We ran r2SCAN meta-GGA on silver fluoride (I-4m2, no. 119) and found that its net moment is 0.00 μB per atom.
We ran r2SCAN+rVV10 on Nb3V4Pd intermetallic (Im-3m, no. 229) and found that its net moment is 0.00 μB per atom.
When Sm3Ga5SiO14 (P3) is calculated with r2SCAN meta-GGA (remark: 4f moments left out), the net moment is 0.00 μB per atom.
When SbSn2Te (P4/mmm, no. 123) is calculated with DFT (PBEsol), the net moment is 0.00 μB per atom.
When Rb2NaScI6 (rubidium sodium scandium iodide) (Fm-3m, no. 225) is calculated with r2SCAN+rVV10, the net moment is 0.00 μB per atom.
When CsSnVO4 (cesium tin vanadium oxide) (P-3m1, no. 164) is calculated with r2SCAN+rVV10, the net moment is 0.00 μB per atom.
We ran r2SCAN+rVV10 on Ag2PdBr6 (silver palladium bromide) (R-3, no. 148) and found that its net moment is 0.00 μB per atom.
We ran r2SCAN+rVV10 on r-boron monosulfide and found that its net moment is 0.00 μB per atom.
When KAgCa2Cl6 (potassium silver calcium chloride) (R3, no. 146) is calculated with r2SCAN+rVV10, the net moment is 0.00 μB per atom.
We ran r2SCAN meta-GGA on LuRh6SiAs3 (P-6m2) and found that its net moment is 0.00 μB per atom.
We ran rev-vdW-DF2 on Pb2OSe (P21/m) and found that its net moment is 0.00 μB per atom.
When CuGe2P3 (Cc) is calculated with HSE06 hybrid DFT, the net moment is 0.00 μB per atom.
When brucite Mg(OH)2 (P-3m1) is calculated with HSE06+D3, the net moment is 0.00 μB per atom.
We ran r2SCAN+rVV10 on AgCNO (Cmcm, no. 63) and found that its net moment is 0.00 μB per atom.
When KCuZrS3 (potassium copper zirconium sulfide) (Cmcm, no. 63) is calculated with r2SCAN+rVV10, the net moment is 0.00 μB per atom.
We ran r2SCAN+U on Li4Cr3MoO8 (lithium chromium molybdenum oxide) (R-3m, no. 166) and found that its net moment is 0.38 μB per atom.
When Sr3Pb4Te7 (R3) is calculated with r2SCAN+rVV10, the net moment is 0.00 μB per atom.
When lanthanum monobromide (P-6m2, no. 187) is calculated with r2SCAN+rVV10, the net moment is 0.00 μB per atom.
When CLa2Si3Th3 (P63/mcm, no. 193) is calculated with r2SCAN+rVV10 (remark: the magnetic order is undecided), the net moment is 0.05 μB per atom.
When Pb2ZnMoO6 (lead zinc molybdenum oxide) (R3m, no. 160) is calculated with r2SCAN meta-GGA, the net moment is 0.00 μB per atom.
We ran r2SCAN meta-GGA on La2Ir3Al intermetallic (R-3m, no. 166) and found that its net moment is 0.00 μB per atom.
We ran HSE06+D3 on antimony trifluoride (C2, no. 5) and found that its net moment is 0.00 μB per atom.
We ran r2SCAN meta-GGA on sodium tetrachloropalladate (P4/mmm, no. 123) and found that its net moment is 0.00 μB per atom.
When BrPdTe (P42/mmc, no. 131) is calculated with r2SCAN+rVV10, the net moment is 0.00 μB per atom.
When AsBrCdHg (I212121, no. 24) is calculated with r2SCAN meta-GGA, the net moment is 0.00 μB per atom.
We ran r2SCAN meta-GGA on potassium tetracyanothallate(III) (I41/a, no. 88) and found that its net moment is 0.00 μB per atom.
We ran r2SCAN meta-GGA on Ni3Be2Si4 (nickel beryllium silicide) (I-4m2, no. 119) and found that its net moment is 0.00 μB per atom.
When NdCo4B4 (P42/n) is calculated with r2SCAN+rVV10 (remark: 4f moments left out; the magnetic order is undecided), the net moment is 0.00 μB per atom.
When lutetium monotelluride (P-6m2, no. 187) is calculated with r2SCAN meta-GGA, the net moment is 0.40 μB per atom.
We ran r2SCAN meta-GGA on Rb4Au2O (rubidium gold oxide) (I4/mmm, no. 139) and found that its net moment is 0.00 μB per atom.
We ran r2SCAN+rVV10 on Zn3ONBr (P3m1) and found that its net moment is 0.00 μB per atom.
We ran DFT (PBEsol) on PbSO4 (I41/a) and found that its net moment is 0.00 μB per atom.